At the rev-vdW-DF2 level, Ti(N(CH3)2)2Cl adsorbed on Si-terminated C49-TiSi2(021) (axes a < c < b) shows a shortest Ti–Si bond length between adsorbate and surface of 2.67 Å, a shortest adsorbate-surface Ti-Ti bond length of 2.97 Å, a shortest N–Si bond length between adsorbate and surface of 1.84 Å, a max. Ti-N bond length (adsorbate) of 2.30 Å, a max. C-N bond length (adsorbate) of 1.48 Å and a Ti–Cl bond length in the adsorbate of 2.29 Å.